Calculated properties

stannite-type Cu2HgGeS4, +2% uniaxial strain along [100], other dimensions held by PBEsol+SOC => calculated band gap 0.00 eV [experimental value: unstrained Cu2HgGeS4 (high-temperature orthorhombic, Pmn21): band gap 1.6 eV]